ScCo2TaO6 in R3
functional: PET-OMat-S (machine-learned potential)
bulk modulus: 169 GPa

Al5Pt4Ir in P4/mmm, #123
functional: PBEsol
bulk modulus: 210 GPa

SnBi4Te4 in C2/m, #12
functional: PET-OMAD-S (machine-learned potential)
bulk modulus: 23 GPa

CdScCsCl6 in P312, #149
functional: MACE-MPA-0 (machine-learned potential)
bulk modulus: 12 GPa

ordered Cs0.25Rb0.75GdS2 in R-3m, #166, same cell size and shape as CsRb3Gd4Se8
functional: HSE06
bulk modulus: 25 GPa

GaTlZnSe2Te2 in C2, #5
functional: PET-OMat-S (machine-learned potential)
bulk modulus: 26 GPa

In2Ce in Cmmm, #65
functional: SevenNet-l3i5 (machine-learned potential)
bulk modulus: 45 GPa

Y3ScGeBiSe2 in Pm, #6
functional: PET-OMat-S (machine-learned potential)
bulk modulus: 63 GPa

Sn2Zr in I4_1/amd, #141
functional: PET-OMat-S (machine-learned potential)
bulk modulus: 76 GPa

B2Al3As4Sb in Imm2
functional: PBEsol
bulk modulus: 83 GPa

CaSr2BN3 in P4/mmm, #123
functional: MACE-MPA-0 (machine-learned potential)
bulk modulus: 75 GPa

GaAu2Fe in Fm-3m, #225
functional: PET-OMat-S (machine-learned potential)
remark: not the ground state
bulk modulus: 116 GPa

ordered MnAl2.5Ga0.5 in Pbam, #55
functional: PET-OMat-S (machine-learned potential)
remark: not the ground state
bulk modulus: 104 GPa

K2MnBr4 in I4/mmm, on the lattice of Rb2MnBr4
functional: r2SCAN
bulk modulus: 14 GPa

MoSi7C8 in P3m1, #156
functional: PET-OMat-S (machine-learned potential)
bulk modulus: 209 GPa

ZnPtVLi in F-43m, #216, same cell size and shape as LiNbPtZn
functional: N12
bulk modulus: 97 GPa

MoO3 in P63
functional: PBEsol
bulk modulus: 79 GPa

Co9B2Ge4 in I-42m, #121
functional: SevenNet-0 (machine-learned potential)
bulk modulus: 188 GPa

rock salt strontium oxide in Fm-3m, #225
functional: r2SCAN
bulk modulus: 94 GPa
lab value: bulk modulus = 87.3 GPa (298 K, adiabatic)

BiLa4Mg4As3O2 in Amm2, #38, same cell size and shape as Mg4La4BiSb3O2
functional: r2SCAN
bulk modulus: 49 GPa

ordered Ge0.2Si0.8 in I4_1/amd, #141
functional: LDA
bulk modulus: 93 GPa

FeTaScGe2 in C2/m, #12, same cell size and shape as ScZrFeGe2
functional: MACE-MPA-0 (machine-learned potential)
bulk modulus: 93 GPa

Co4Fe3Si2 in P-3m1, #164
functional: SevenNet-l3i5 (machine-learned potential)
bulk modulus: 188 GPa

ordered In0.8Ga0.2N in I-4, #82
functional: r2SCAN
bulk modulus: 150 GPa

CoVSi in R-3m, #166
functional: PBEsol
bulk modulus: 194 GPa

Fe5ZrB2 in Immm, #71
functional: PET-OMat-S (machine-learned potential)
bulk modulus: 169 GPa

PbHgCuAgS4 in I-4, #82
functional: PET-OMAD-S (machine-learned potential)
bulk modulus: 60 GPa

L12 Pt3Ge
functional: PBEsol
bulk modulus: 240 GPa

AlMg4Ca5 in P4/mmm, #123
functional: PET-OMAD-S (machine-learned potential)
bulk modulus: 28 GPa

In2Ni3Pd2 in C2/m, #12
functional: PBEsol
bulk modulus: 166 GPa

GaNiRu2Zr4 in R-3m, #166
functional: SevenNet-0 (machine-learned potential)
bulk modulus: 137 GPa

B2 FeRh in Pm-3m, #221
functional: r2SCAN
remark: doubtful
bulk modulus: 215 GPa